Calculated properties

With harmonic transition-state theory on RPBE//rev-vdW-DF2, we obtain for the reaction SiHSiH* → 2 SiH* on Rh(100) a log10 of the reverse rate coefficient in s⁻¹ per surface site at 300 °C, for unit coverages of the reacting species of 2.4.
With harmonic transition-state theory on RPBE//rev-vdW-DF2, we obtain for the reaction Ru(CH3)Cp(CO)2* → Ru(cyclo[CCHCHCHCH])(CH3)(CO)2* + H* on Ru(0001) (remark: a ligand is bound by another atom than usual; an adsorbate's ring lies on the surface, and has nearly left its metal; it probably has a faster way to split) a log10 of the reverse rate coefficient in s⁻¹ per surface site at 300 °C, for unit coverages of the reacting species of -1.2.
Calculations on HCHO* → HCO* + H* on acac-precovered Ir(111) (3.1 acac/nm²) (1.61 nm² cell, acac: acetylacetonate) with harmonic transition-state theory on r²SCAN+rVV10//rev-vdW-DF2 (remark: the same calculation in rev-vdW-DF2 missed its lab check on clean surfaces' barriers; the layer rearranges into a lower form than its reference; the layer has a lower arrangement that the search missed; the layer rearranges into a higher form than its reference, and a lower one may exist; the search may have missed a lower arrangement of the layer; the saddle is mainly another motion than the bond's breaking) yield a log10 of the reverse rate coefficient in s⁻¹ per surface site at 300 °C, for unit coverages of the reacting species of 7.3.